First-principles data

When gaseous MoO2(Me-amd)2⁺ (doublet, cation of: bis(N,N'-dimethylacetamidinato)dioxomolybdenum) is calculated with ωB97X-D3(BJ), the smallest N–Mo–O bond angle is 84 deg, the max. bond angle N-Mo-O is 148 deg and the O–Mo–O angle is 107 deg.